Compound, Case, Functional, Remark, Result
the gas-phase reaction Al(dmap)3 + H2O → Al(OH)(dmap)2 + Hdmap, dmap: 1-dimethylamino-2-propoxo, PBE0-D3(BJ), not checked against measurements, "enthalpy of reaction at 298 K -3.8 kJ mol⁻¹; reaction entropy change at 298 K, 1 bar 51 J/(mol K)"
gas-phase reaction SiCl3(CH2CH2CH3) + SiF(OSiH3)3 → SiFCl2(CH2CH2CH3) + SiCl(OSiH3)3, second reactant: a molecular model of a fluoride; surface modeled: silica, CCSD(T)//ωB97X-D3(BJ), not checked against measurements, ΔH_rxn at 298 K 3.6 kJ mol⁻¹
gas-phase reaction Ru(tmm)(CO)2 + SiH(OSiH3)3 → RuH(Si(OSiH3)3)(tmm)(CO)2, second reactant: a molecular model of a hydride; surface modeled: silica; tmm: trimethylenemethane, PW6B95-D3(BJ)//ωB97X-D3(BJ), "not checked against measurements; a species has a lower, rearranged form; the bond is only partly broken in the product", ΔH_rxn at 298 K -115.0 kJ mol⁻¹
gas-phase reaction MoOCl4 + Si(OSiH3)3 → MoOCl3 + SiCl(OSiH3)3, "second reactant: a molecular model of an E′ centre, which is a threefold Si with an unpaired electron; surface modeled: silica", ωB97M-V//ωB97X-D3(BJ), not checked against measurements, ΔH_rxn at 298 K -330.4 kJ mol⁻¹; ΔG of reaction at 100 °C and 1 bar -337.5 kJ mol⁻¹; ΔG of reaction at 200 °C and 1 bar -339.2 kJ mol⁻¹; ΔG of reaction at 300 °C and 1 bar -340.8 kJ mol⁻¹; ΔG of reaction at 400 °C and 1 bar -342.3 kJ mol⁻¹
the gas-phase protolysis GaF3 + CH3OH → Ga(CH3O)F2 + HF, -, PW6B95-D3(BJ)//ωB97X-D3(BJ), -, ΔH_rxn at 298 K 18.9 kJ mol⁻¹
the gas-phase reaction AlH2(CH3CH(CH3)O) → AlH2(CH3) + CH3CHO, -, RPBE//PBE0-D3(BJ), not checked against measurements, enthalpy of reaction at 298 K 127.6 kJ mol⁻¹
gas-phase formation of Nb(SiH3)F4 and SiH3F from NbF5 and Si2H6 by silylation, -, r²SCAN-D4//ωB97X-D3(BJ), not checked against measurements, ΔH_rxn at 298 K 45.8 kJ mol⁻¹
gas-phase reaction Hf(CH3O)(MeCp)2(CH3) + cyclo[NHSiH2NHSiH2] → Hf(NHSiH2NHSiH2CH3)(CH3O)(MeCp)2, second reactant: a molecular model of a silazane ring of two Si; surface modeled: silicon nitride, PBE0-D3(BJ)//ωB97X-D3(BJ), not checked against measurements; a structure keeps a stray imaginary mode, ΔH_rxn at 298 K -142.9 kJ mol⁻¹
gas-phase reaction HN(CH3)2 + Si(O)(OSiH3)2 → Si(OH)(OSiH3)2(N(CH3)2), "second reactant: a molecular model of a silanone, which is an Si=O; surface modeled: silica", ωB97M-V//ωB97X-D3(BJ), not checked against measurements, ΔH_rxn at 298 K -259.4 kJ mol⁻¹; ΔG of reaction at 100 °C and 1 bar -197.5 kJ mol⁻¹; ΔG of reaction at 200 °C and 1 bar -180.8 kJ mol⁻¹; ΔG of reaction at 300 °C and 1 bar -164.4 kJ mol⁻¹; ΔG of reaction at 400 °C and 1 bar -148.1 kJ mol⁻¹
the gas-phase reaction CH2CHI → CH2CH + I, -, r²SCAN-D4//PBE0-D3(BJ), -, enthalpy of reaction at 298 K 252.3 kJ mol⁻¹
gas-phase ligand exchange between Rh(CH2CHCH2)(CO)2 and Zn(C2H5)2 to form Rh(C2H5)(CO)2 and Zn(CH2CHCH2)(C2H5), -, ωB97M-V//ωB97X-D3(BJ), not checked against measurements, ΔH_rxn at 298 K 93.9 kJ mol⁻¹; ΔG of reaction at 100 °C and 1 bar 88.9 kJ mol⁻¹; ΔG of reaction at 200 °C and 1 bar 87.6 kJ mol⁻¹; ΔG of reaction at 300 °C and 1 bar 86.4 kJ mol⁻¹; ΔG of reaction at 400 °C and 1 bar 85.2 kJ mol⁻¹
gas-phase reaction Ru(C2H5)Cp(CO) + SiH3NHSiH3 → RuH(N(SiH3)2)(C2H5)Cp(CO), second reactant: a molecular model of an imide bridge; surface modeled: silicon nitride, PBE0-D3(BJ)//ωB97X-D3(BJ), "not checked against measurements; a species has a lower, rearranged form", ΔH_rxn at 298 K 41.7 kJ mol⁻¹